Simulation summary

According to optB88-vdW//r2SCAN+rVV10, the reaction O-H* + Hf(MeCp)2Me2 → O-Hf(MeCp)Me2* + MeCpH (Hf(MeCp)2Me2 = dimethylbis(methylcyclopentadienyl)hafnium) on amorphous Al2O3 with 7.2 OH/nm² (2.22 nm² periodic slab model) (remark: not checked against measurements; one patch of a glass that a learned potential made; the slab has a lower form) has a reaction energy (from the separated reactants to the adsorbed products) of -1.28 eV, a reaction energy (from the separated reactants to the separated products) of -0.52 eV and a desorption energy of the gaseous product of 0.77 eV.
At the optB88-vdW//r2SCAN+rVV10 level, the reaction AsH3 → AsH2* + H* (opening one of the surface's Si-O bonds) on dried a-SiO2 substrate with strained Si exposed at the surface and free OH at 1.4 groups/nm² (1.45 nm² periodic slab model) (remark: not checked against measurements; one patch of a glass that a learned potential made; the slab has a lower form) shows a reaction energy (from the separated reactants to the adsorbed products) of -0.73 eV.